Computed values

the perovskite modification of SrTiO3 ((110) film at 0% biaxial strain, space group Cm, pseudocubic axes a ≤ b, single domain at 0 K and fixed strain) was studied in DFT-LDA (remark: the same calculation in r2SCAN+rVV10 missed its lab check; a very soft mode makes the permittivity uncertain normal to the film; functionals disagree over twofold along one direction; functionals disagree on how polar it is; the cell is polar, so this may be a frozen ferroelectric's response; its symmetry isn't settled; omits the quantum motion that keeps real SrTiO3 non-polar), where its minimum eigenvalue of the total (electronic + ionic) dielectric tensor equals 476, its principal static dielectric constant ε_2 (ε_1 ≤ ε_2 ≤ ε_3) equals 590 and its ε_static (largest eigenvalue) equals 11740. Within transition-state theory on r2SCAN+rVV10, HfCl4 adsorbed on a full inhibitor layer of bis(dimethylamino)dimethylsilane (bound by SiMe2(NMe2)2 → SiC4H12N* + C2H6N*; 1.1 per nm²), less one molecule per cell, on bare TiN(100) (1.78 nm² cell, gas at 10 Pa) (remark: not checked against measurements; with estimated vibrations) is found to have a log10 of the equilibrium site occupancy (fraction of sites) by the intact molecule at 250 °C, neglecting reactions of 0.0. C2 on CO-precovered Ru(0001) (7.9 CO/nm²) (1.02 nm² cell) was studied in rev-vdW-DF2, where its shortest interfacial C–Ru bond, adsorbate C to surface Ru equals 2.03 Å and its d_C–C of the adsorbed species equals 1.36 Å. Within harmonic transition-state theory on rev-vdW-DF2, the reaction Zn(C2H5)(acac)* → Zn(acac)* + C2H5* on Cu(111) (acac: acetylacetonate) (remark: this method missed its lab check on barriers) is found to have a log10(k_1/s⁻¹), forward step, T = 200 °C of 9.5, a log10(k_1/s⁻¹), forward step, T = 300 °C of 10.1, a log10(k_1/s⁻¹), forward step, T = 400 °C of 10.4, a common logarithm of the rate constant of the back reaction in s⁻¹ per site, at 300 °C and unit coverages of 10.5 and a base-10 logarithm of the reactive sticking coefficient at 300 °C of 0.0. Within RPBE//rev-vdW-DF2, IrH(PF3)2* dissociation into IrH(PF3)* and PF3* on Ir(111) (remark: the saddle has no imaginary mode on a rigid slab) is found to have an activation energy (E_a) relative to the adsorbed reactant state of 0.63 eV. a freestanding (100)-oriented monoclinic HfO2 (P21/c) thin film with a thickness of 6 cation layers (with 3 H2O taken up on each face per 27 Å² cell) was studied in r2SCAN+rVV10 (remark: this method missed its lab check), where its surface energy (mean of both faces, relative to the crystal and free H2O at 0 K) equals -0.46 J m⁻² and its adsorption energy per H2O relative to the bare film (negative if favorable) equals -1.504 eV. HfCl4 adsorbed on 2×1 reconstruction of Si(100) with one OH and one H coadsorbed on each dimer and OH at the same end of every dimer in a row (1.18 nm² cell) was studied in HSE06-D3(BJ)//r2SCAN+rVV10 (remark: not checked against measurements), where its E_ads of the molecule (negative = bound) equals -1.36 eV. Within scalar-relativistic r2SCAN, a free pair of neutral scandium atoms (lowest electronic state found, spin-unrestricted) is found to have an expectation value of the total spin-squared operator S² at r = 1.1 Å of 6.01, an expectation value of the total spin-squared operator S² at r = 1.2 Å of 6.00, an expectation value of the total spin-squared operator S² at r = 1.3 Å of 6.00, an expectation value of the total spin-squared operator S² at r = 1.4 Å of 6.01, an expectation value of the total spin-squared operator S² at r = 1.5 Å of 6.01 and an expectation value of the total spin-squared operator S² at r = 1.6 Å of 6.01. Within ωB97X-D3(BJ), the transition structure for gas-phase silyl-group transfer between AlCl3 and Si2H6 to form Al(SiH3)Cl2 and SiH3Cl (singlet path) is found to have a forming Si–Cl bond length of 2.43 Å and a MBO(Si···Cl) for the bond being formed of 0.58. Within PBEsol on rescaled r2SCAN geometries, an unsupported (110) film with a thickness of 0.75 nm, made of CoSi2 in Fm-3m, cubic (4 atomic layers, with 5 F atoms/nm² adsorbed in an ordered layer on the top face) (remark: not checked against measurements) is found to have an E_ads per F atom (vs. ½ F2, negative = exothermic, ZPE excluded) of -3.74 eV. Within ωB97M-V without VV10//ωB97X-D3(BJ), gaseous HfMe (name: methylhafnium) is found to have a dipole moment μ of 0.66 D. Within ωB97M-V//ωB97X-D3(BJ), the breakup of free RuCl2(CO)3⁺ into the CO⁺ fragment ion and its neutral partner RuCl2(CO)2 (remark: not checked against measurements) is found to have a dissociation energy at 0 K of 6.17 eV. Within HSE06 hybrid DFT, Gd on Ga's site in wurtzite GaN in P63mc (neutral) (remark: from a small supercell, whose images affect the defect strongly) is found to have a Gd–N distance to the 3 nearest N neighbors of 2.17 Å, a stretching force constant between gadolinium and each of its 3 nearest nitrogen atoms of 11.9 eV/Å², a Gd–N distance (4th nearest N atom) of 2.21 Å and a Gd–N stretching force constant for the 4th nearest N atom of 10.1 eV/Å². h-BN monolayer, free-standing, with a 21.8° tilt grain boundary of 5- and 7-membered rings with like-atom B-B bonds, and one Li atom was studied in r2SCAN+rVV10 (remark: not checked against measurements), where its ΔE‡ for downward passage through the sheet, relative to the landing site on the upper face equals 2.60 eV and its E_a for penetration of the sheet from below, from the landing site equals 2.33 eV. Within r2SCAN+rVV10, the 180° DW on (010) in o-ZrO2 (Pca21) (with the tetragonal pattern reversed and the polar layers in register, which is locally Pbca, at +1% biaxial strain across the polar axis) (remark: not checked against measurements) is found to have a calculated bandgap (of a single domain, on the supercell's k-mesh) of 4.41 eV, a calculated bandgap (with the walls, on the supercell's k-mesh) of 4.29 eV, an E_VBM − E_VBM(single domain) of -0.01 eV and a conduction band edge relative to a single domain's of -0.11 eV. Within PBE0-D3(BJ) on r2SCAN+rVV10 geometries, the reaction Si-O + H2O → Si-OH + H-O of one molecule with one Si-O bond in reduced-density amorphous SiO2 (at one 1.63 Å bond picked for a low transition state and for a low product, with the attacked Si bonded to 4 O, and the leaving O to 2 Si at an angle of 160° to the bond) (remark: the same calculation in r2SCAN+rVV10 missed its lab check on reaction energies; the glass is a bond-switching model) is found to have an overall reaction energy from the free gas molecule and guest-free glass to the product (negative if downhill) of -0.56 eV. NH2O⁻-induced Si–Si cleavage of Si(SiH3)(OH)2-SiH3 in water (cluster model for Si) (3 further explicit waters, etchant at 1 mol/L, associative path) was studied in DLPNO-CCSD(T)/CBS//B3LYP-D4 plus ωB97M-V/SMD solvation (remark: this method missed its lab check), where its free energy of the pre-reaction complex with respect to the isolated reactants at 25 °C equals -27.1 kJ/mol, its Gibbs free energy of the first transition state (Si-O bond formation) relative to the separated reactants at 25 °C equals 10.0 kJ/mol, its relative free energy ΔG of the adduct IM1 at 25 °C (separated reactants taken as zero) equals -5.8 kJ/mol, its free energy of the Si–Si cleavage transition state TS2 at 25 °C relative to the reactants at infinite separation equals 2.8 kJ/mol, its ΔG(separated reactants → Int2) at 25 °C, with the bond cleaved and a new substituent on the central atom equals -13.2 kJ/mol and its Gibbs energy ΔG of transition state 3 (hydrogen transfer step) with respect to infinitely separated reactants at 25 °C equals -7.8 kJ/mol. O⁻ production by DEA to gas-phase CrO2H2 with Cr(O)H2 as the neutral fragment was studied in ωB97M-V//ωB97X-D3(BJ) (remark: not checked against measurements; unsure, as CCSD(T) disagrees; the double hybrid and the other functionals disagree), where its thermochemical onset at 0 K equals 2.96 eV. Within ωB97M-V//ωB97X-D3(BJ), the gas-phase dissociative ionization e⁻ + GeH3(iBu) → GeH2(iBu) + H⁺ + 2 e⁻ (remark: not checked against measurements) is found to have a thermochemical onset at 0 K of 17.00 eV. Within HSE06 hybrid DFT, an As interstitial defect (As_i) in tetragonal BaTiO3 in P4mm, tetragonal (with the pure elements as reservoirs) (remark: the perfect host is probably unstable at 0 K; a lower state may be missing; an unsure finite-size correction; not checked against measurements) is found to have a ΔE_f(q = +5) with the Fermi energy at the VBM of -4.17 eV. Within HSE06 on r2SCAN geometries, a Ga atom (neighbours O at 1.82, 1.84, 1.88 and 1.88 Å; nearest metal Zn at 3.01 Å; 2.92 Å from the defect) at interstitial H (charge 0; as H on metal; nearest metals Zn at 1.8 Å, Ga at 2.6 Å, Ga at 2.7 Å, Ga at 2.9 Å and Zn at 3.1 Å) in amorphous oxide with a metal composition of In:Ga:Zn = 2:3:1 (remark: a learned potential made the glass; this method's Ga and In couplings were 30 to 70% too small in two measured radicals; the isotropic part lacks core polarization; this form is never the stable one in HSE06) is found to have an A_iso(⁶⁹Ga) of -22.5 MHz, a ⁶⁹Ga principal HFCC (smallest in magnitude) of -22.0 MHz, a gallium-69 principal hyperfine parameter A of intermediate magnitude of -22.3 MHz and a largest-magnitude principal value of the ⁶⁹Ga hyperfine tensor of -23.0 MHz. Ge-H bond scission by HF in Ge(GeH3)(OH)2-H (a Ge model cluster) in water (3 further explicit waters, etchant at 1 mol/L, associative path) was studied in PBE0-D3(BJ)/SMD//B3LYP-D4 (remark: this method missed its lab check; ωB97M-V's barriers for Ge and SiGe are far above those from measured etch rates), where its free energy of activation ΔG_act (25 °C, max. rise from reactants or any prior minimum) equals 110.5 kJ/mol and its base-10 logarithm of the per-bond Eyring rate in s⁻¹ at 25 °C and an etchant concentration of 1 mol L⁻¹ equals -6.6. gaseous RhCl(CO)⁺ (doublet, cation of: carbonylchlororhodium) was studied in ωB97X-D3(BJ), where its harmonic frequency ω_1 (of 6 modes, lowest first) equals 100 cm⁻¹, its harmonic frequency ω_2 (of 6 modes, lowest first) equals 368 cm⁻¹, its harmonic frequency ω_3 (of 6 modes, lowest first) equals 407 cm⁻¹, its harmonic frequency ω_4 (of 6 modes, lowest first) equals 438 cm⁻¹, its harmonic frequency ω_5 (of 6 modes, lowest first) equals 448 cm⁻¹ and its harmonic frequency ω_6 (of 6 modes, lowest first) equals 2319 cm⁻¹. missing O atom near the interface of amorphous HfO2 with amorphous Al2O3 (1.0 Å into the amorphous Al2O3 from interface 2, at a site bonded to 2 Al + 1 Hf) was studied in r2SCAN meta-GGA (remark: one site in one model; not converged with the cell's size; a lower structure may be missing; the same calculation in HSE06 missed its lab check), where its E(+2/0) − E_V, with E_V of amorphous HfO2 equals 3.02 eV. an amorphous oxide with a metal composition of In:Ga:Zn = 4:1:1 (defect-free) was studied in r2SCAN ΔSCF (remark: such values missed their lab check; a learned potential made the glass), where its change in the mean binding-energy difference O 1s less Ga 2p (relative to crystalline β-Ga2O3, mean over 4 quenched samples) equals -0.41 eV, its change in the mean binding-energy difference O 1s less Ga 2p (relative to crystalline β-Ga2O3, lowest of 4 quenched samples) equals -0.51 eV, its change in the mean binding-energy difference O 1s less Ga 2p (relative to crystalline β-Ga2O3, highest of 4 quenched samples) equals -0.32 eV, its 1-standard-deviation spread of the change in the mean oxygen 1s minus gallium 2p binding energy difference over 4 quenched samples equals 0.07 eV, its change in the mean binding-energy difference O 1s less In 3d (relative to crystalline In2O3, mean over 4 quenched samples) equals 0.01 eV and its change in the mean binding-energy difference O 1s less In 3d (relative to crystalline In2O3, lowest of 4 quenched samples) equals -0.09 eV. Within r2SCAN+rVV10//PBE0-D3(BJ), the gas-phase reaction Hf(N(CH3)2)3Cp → HfH(N(CH3)2)2Cp + CH3NCH2 (remark: the same calculation in ωB97M-V missed its lab check on main-group barriers) is found to have an enthalpy of activation at 298 K for a single step of 188.6 kJ/mol. Within r2SCAN with half a core hole, the O atom (of those within 4 Å) whose 1s level changes most at an O vacancy (charge 0) in amorphous oxide with a metal composition of In:Ga:Zn = 1:3:6 (remark: such values missed their lab check; a learned potential made the glass; some sites may ionize in a larger cell; some sites include a lasting rearrangement of the glass) is found to have an avg. O K-edge XAS ΔE_onset (17 sites, ref. same atom without defect) of -0.43 eV, an O K-edge absorption onset shift relative to the same atom without the defect, minimum over 17 sites of -0.87 eV, a chemical shift of the O K absorption edge onset relative to the same atom with no defect (top of the range over 17 sites) of 0.06 eV, a 1σ width of the distribution of O K-edge absorption onset shifts over 17 sites of 0.27 eV, a mean shift of the O K-edge absorption onset for the 3 sites coordinated by 2 Ga and 1 Zn, relative to the same atom in the defect-free structure of -0.43 eV and a mean shift of the O K-edge absorption onset for the 6 sites coordinated by 1 Ga and 3 Zn, relative to the same atom in the defect-free structure of -0.48 eV. yttrium-doped wurtzite GaN (8.33% of cation sites) ((0001) film at -2% biaxial strain, one quasi-random Ga44Y4N48 cell, uniform polarization reversal through the layered hexagonal structure) was studied in HSE06 on r2SCAN+rVV10 geometries (remark: not checked against measurements), where its ΔE_sw (switching barrier) equals 579.3 meV per formula unit. Within RPBE//r2SCAN+rVV10, the reaction AsH* → As* + H* (decomposition of an adsorbed fragment; the group's H moves to a surface Ge atom that is two bonds from its site) bridging the two atoms of one dimer (Ge and Ge) on otherwise clean Si(001)-2×1, with its top layer of Ge (2.36 nm² cell) (remark: r2SCAN+rVV10 missed its lab check on barriers) is found to have an E_a of 1.14 eV and an activation barrier for the reverse reaction of 0.91 eV. The reaction NH2(g) + H* → NH3(g) (abstraction by a radical) at a surface N adatom on H-covered AlN(0001) with a 2×2 N-adatom reconstruction (1.00 nm² cell) was studied in r2SCAN+rVV10 (remark: not checked against measurements), where its energy of the separated products relative to the separated reactants equals 0.28 eV. A Zn dopant on a Sn site (Zn_Sn) in cassiterite (SnO2) (charge -2, atom: O with 2 Sn at 1.99 to 2.01 Å and 1 Zn at 2.11 Å, 2.1 Å from the defect) was studied in r2SCAN meta-GGA, where its ground-state Bader charge of O equals -1.29 e and its Bader charge difference Δq of O (defective minus pristine crystal) equals 0.00 e. SiH3SiH2SiH2* dissociation to SiH2SiH2* and SiH3* on the silicon-terminated hexagonal MoSi2(10-11) surface was studied in r2SCAN+rVV10//rev-vdW-DF2 (remark: not checked against measurements; a bond is so stretched that an adsorbate may be little more than its pieces), where its reaction energy for separately adsorbed reactants and products equals -1.11 eV.